- tetragonal LaAs2O4I (P4/mmm): GGA-PBEsol formation energy -1.67 eV per atom
- cubic Y6SnGeC2 (Fm-3m): r²SCAN formation energy -0.76 eV per atom
- tetragonal ordered WGe0.2Si0.8 (P4/mmm): HSE06 (remark: doubtful: it includes the strain energy of another functional's geometry) formation energy 0.29 eV per atom
- Ba2NaO3 (Immm): MACE-MPA-0 (machine-learned potential) formation energy -2.04 eV per atom
- YAgAl (P-62m): LAK formation energy -0.34 eV per atom
- rhombohedral BaPdNiGa (R3m): MACE-MPA-0 (machine-learned potential) formation energy -0.48 eV per atom
- rhombohedral W2TiSi2C5 (R3m): GGA-PBEsol formation energy 0.20 eV per atom
- tetragonal AgNiP (I4/mmm): GGA-PBEsol formation energy -0.15 eV per atom
- hexagonal Mo2BSn (P63/mmc): HSE06 (remark: doubtful: it includes the strain energy of another functional's geometry) formation energy -0.11 eV per atom
- SrAg2PbS4 (I-42m): optB86b-vdW (remark: doubtful: it includes the strain energy of another functional's geometry) formation energy -0.72 eV per atom
- monoclinic In5GaN6 (P2/m): MACE-MPA-0 (machine-learned potential) formation energy 0.23 eV per atom
- Ag2GeSe2Te (Imm2): PET-OMAD-S (machine-learned potential) formation energy -0.10 eV per atom
- Ta2MoN3 (P-62c): r2SCAN+SOC formation energy -0.96 eV per atom
- trigonal Hf2ZrSe4Te2 (P3m1): rVV10 formation energy -1.12 eV per atom
- tetragonal ScZr2Si (I-4m2): HSE06 formation energy -0.33 eV per atom
- tetragonal BaAl2Se4 (I4/m): HSE06 (remark: doubtful: it includes the strain energy of another functional's geometry) formation energy -1.44 eV per atom